Calculated properties

When Sr substituting for Na (site 2 of 2) in Na2CdSnS4 in I-4 (1 in 8) is calculated with hybrid DFT (HSE06) (remark: doubtful: it includes the strain energy of another functional's geometry), the substitution energy is -0.27 eV.

We ran LAK on the Pd$_\text{Mg}$ defect in wolframite-type MgMoO$_{4}$ in P2/c, monoclinic (1 out of 4) and found that its net spin moment of the cell is 2 μB and its largest spin moment on one atom is 1.343 μB.

We ran DFT (PBEsol) on AgCd$_{2}$AlS$_{4}$ in I$\bar{4}$2m, tetragonal and found that its mean electron mass is 0.16 electron masses.

When the (101) surface of ScMn2Ga4 in I4/mmm (11.9 Å film) is calculated with SOGGA, the density of states within about 0.2 eV of the Fermi level is 0.786 states/eV per atom, the spin polarisation near the Fermi level is -20.50 % and the largest spin moment on one atom is 3.445 μB.

When the (10$\bar{1}$0) FeCoNi$_{2}$ surface in P$\bar{3}$m1, trigonal (4.3 Å slab) is calculated with PBEsol+DMFT, the largest lasting moment of a d shell in the paramagnet is 2.456 μB and the largest instantaneous moment of a d shell is 2.707 μB.

We ran DFT-LDA on the Al$_\text{Na}^{0}$ defect in NaAlP$_{2}$S$_{6}$ in Fdd2, orthorhombic (vs. pure elements, 40 atoms/cell) (remark: doubtful: it includes the strain energy of another functional's geometry) and found that its defect formation energy is 2.80 eV.

When the Bi$_\text{Sn}$ defect in PtPd$_{9}$Sn$_{2}$ in P4/mmm, tetragonal (1 out of 4) is calculated with OFR2, the density of states within about 0.4 eV of the Fermi level is 0.944 states/eV per atom.

When YTaN$_{2}$O in Pmc2$_{1}$, orthorhombic is calculated with MACE-MPA-0 (machine-learned potential), the bulk modulus is 120 GPa.

When the (110) La$_{2}$PdGa surface in P4/mmm, tetragonal (10.3 Å slab) is calculated with TASK (remark: doubtful), the density of states within about 0.2 eV of the Fermi level is 0.554 states/eV per atom.

We ran MS-PBEl on the V$_\text{Sr}^{0}$ defect in Sr$_{2}$CaLaIr in P4/mmm, tetragonal (cell size N$_{atoms}$ = 30) and found that its density of states within about 0.4 eV of the Fermi level is 0.876 states/eV per atom.

We ran DFT (r2SCAN) on the V$_\text{N}^{0}$ defect in Ca$_{2}$PtAuN in P4/mmm, tetragonal (cell size N$_{atoms}$ = 30) and found that its largest shift of a host atom is 0.358 Å.

When the (010) MnZnF$_{4}$ surface in P2$_{1}$/c, monoclinic (9.6 Å slab) is calculated with HSEsol (remark: not the ground state), the net moment is 0.83 μB per atom.

When a neutral Ni vacancy in Fe7Ni in I4/mmm (32-atom cell) is calculated with r2SCAN+rVV10, the density of states within about 0.4 eV of the Fermi level is 0.570 states/eV per atom, the spin polarisation near the Fermi level is -54.72 %, the net spin moment of the cell is 78.27 μB and the largest spin moment on one atom is 2.925 μB.

When the Tl$_\text{Al}$ defect in chalcopyrite CuAlSe$_{2}$ (1 out of 10) is calculated with hybrid DFT (HSE06), the calculated widest gap near the Fermi level is 1.629 eV and the calculated gap between filled and empty levels is 1.629 eV. When undoped CuAlSe2 (I-42d) is measured, the band gap is 2.67 eV (direct).

We ran DFT (PBEsol) on the Au$_\text{Ni}$ defect in Ir$_{2}$CoNiAl$_{4}$ in P4/mmm, tetragonal (1 out of 4) and found that its density of states within about 0.4 eV of the Fermi level is 0.415 states/eV per atom, its spin polarisation near the Fermi level is 5.27 %, its net spin moment of the cell is 1.798 μB and its largest spin moment on one atom is 0.467 μB.

We ran DFT (r2SCAN) on the V$_\text{Mo}^{0}$ defect in TiMo$_{2}$Pt in P4$_{2}$/mmc, tetragonal (cell size N$_{atoms}$ = 32) and found that its density of states within about 0.4 eV of the Fermi level is 1.032 states/eV per atom.

When the (110) half-Heusler TiNiSb surface (6.2 Å slab) is calculated with vdW-DF-C09, the work function is 4.09 eV.

When the V$_\text{Sn}^{0}$ defect (next to 4 Au and 2 Cu) in Au$_{2}$Cu$_{3}$InSn$_{6}$ in Cm, monoclinic (vs. pure elements, 36 atoms/cell) is calculated with hybrid DFT (HSE06) (remark: doubtful: it includes the strain energy of another functional's geometry), the defect formation energy is 0.87 eV.

We ran DFT (r2SCAN) on the Pb$_\text{Ag}$ defect (next to 10 Ag and 2 Sn) in Ag$_{5}$Sn in R32, rhombohedral (1 out of 20) and found that its density of states within about 0.4 eV of the Fermi level is 0.267 states/eV per atom.

We ran DFT (PBEsol) on the (100) Ba$_{2}$MgF$_{6}$ surface in I4/mmm, tetragonal (4.0 Å slab) and found that its surface energy is 0.37 J/m².

We ran BEEF-vdW on the Hg$_\text{Cd}^{0}$ defect (next to 2 S and 2 Te) in ordered Cd$_{0.5}$Hg$_{0.5}$S$_{0.25}$Te$_{0.75}$ in Pmm2, orthorhombic (vs. pure elements, 32 atoms/cell) (remark: doubtful: it includes the strain energy of another functional's geometry) and found that its defect formation energy is 1.06 eV.

When TiMo$_{2}$Si$_{5}$Ge in C2, monoclinic is calculated with hybrid DFT (HSE06), the energy of formation is -0.47 eV per atom.

We ran hybrid DFT (HSE06) on the (110) surface of MoRh2Al in P4/mmm (4.0 Å film) (remark: doubtful: it includes the strain energy of another functional's geometry) and found that its surface energy is 2.57 J/m².

We ran DFT (PBEsol) on Pb substituting for Si in CsCl-type RuSi in Pm-3m (1 in 16) and found that its density of states within about 0.4 eV of the Fermi level is 0.194 states/eV per atom.